Calculations on the band of the Si-O stretch of O bonded to two Hf and Si (mixed with the skeletal bend at Si bonded to three C and O; one mode per cell) at the reacting site after the step O-H* + SiMe3(NMe2) → O-SiMe3* + HNMe2 on hydroxylated (-111) face of monoclinic-phase HfO2 with singly coordinated OH at 2.3 nm⁻² and bridging OH at 2.3 nm⁻² (1.3 nm² surface cell) with r²SCAN+rVV10 (remark: such values missed their lab check in r2SCAN+rVV10; the product may have lower forms) yield a harmonic vibrational frequency of 906 cm^-1 and an ω_harm (D in place of H) of 895 cm^-1.